At the DFT-r2SCAN level, monoclinic Ca₃PbTi₄O₁₂ (space group Pm, No. 6) shows a mean atomic volume of 11.5 Å3/atom.

At the r2SCAN+rVV10 level, TbSb3S6 (space group P21/m) shows a crystal density of 4.87 g/cc and a ΔE vs. competing phases of 3 meV/atom.